Calculated properties

Ga2WN4 [P21]
functional: r2SCAN+rVV10
theoretical band-gap energy: 1.31 eV

As₂BiMg₃P [P3m1], without spin polarization
functional: r2SCAN+rVV10
theoretical density: 4.96 g/cm^3
cohesive energy: 3.07 eV per atom
N(EF): 0.08 per eV per atom

Fe₄GaNiPt₂ [I4/mmm]
functional: r²SCAN
formation energy per atom: -0.29 eV per atom

SSe₂Zr [P2₁/m]
functional: r2SCAN+rVV10
theoretical density: 5.13 g/cm^3
E_compound − E_competing phases: -14 meV per atom
cohesive energy: 4.95 eV per atom